Crystal, Symmetry, Case, Functional, Remark, Conduction-band effective mass [mₑ]
AgAuAl₂O₄, "C2/m, no. 12", -, r2SCAN, -, 0.65
AlSiO₃, "P3̄1m, no. 162", -, PBEsol, -, 1.18
CsRbAuP, "Ama2, no. 40", -, EV93, -, 0.49
In₃WO₃F₃, "R3, no. 146", -, rSCAN, -, 0.57
Sc₄Se₃STe₂, "Cm, no. 8", -, LDA, doubtful: the gap is so narrow that the bands may be inverted, 0.45
VMoF₆, "R3̄, no. 148", -, LDA+U, doubtful, 1.36
Pb3CdSSe3, Imm2, "sheet, 2 layers", optB88-vdW, -, 0.25
YLuS₃, "Cmcm, no. 63", -, r2SCAN, -, 0.56
Fe₄As₃PSe₄, "P1, no. 1", -, r2SCAN, -, 2.21
Ag₃Hg₂In₃Se₈, "P4̄, no. 81", -, HISS, -, 0.09
Te₂Se, "R3m, no. 160", "isolated sheet, 2-layer", TASK, -, 0.13
SiAsS, "P1̄, no. 2", -, r2SCAN+D3(BJ), -, 0.65
LiAgAl₂Se₄, "I4̄, no. 82", -, HSE06, -, 0.21
AlGeTe₃, "P3̄1m, no. 162", "isolated sheet, 2-layer", HISS, -, 0.48
SrMg₅SeS₅, "P1, no. 1", -, SCAN+rVV10, -, 0.45
La₂YIn₃Se₄S₂, "P1̄, no. 2", -, PBEsol, -, 0.91
FrLiPo, "P4/nmm, no. 129", -, HSE12s+SOC, -, 0.13
MgHg2Zn2Se5, I-4m2, -, r2SCAN, -, 0.09
GeSe, R-3m, "sheet, 1 layer", WC, -, 0.30
Sc₄Te₃Se₃, "C2, no. 5", -, r2SCAN, doubtful, 1.03
Ga₄AlBAs₄Sb₂, "Cm, no. 8", -, PBEsol, -, 0.05
Th₂NSbO, "I4̄m2, no. 119", -, PBEsol, doubtful, 0.20
AsS₂, "C2, no. 5", "isolated sheet, 1 monolayer", r2SCAN+D3(BJ), -, 1.16
Th₂S₂SeH₂, "R3̄m, no. 166", "isolated sheet, 2-layer", r2SCAN+D3(BJ), -, 0.68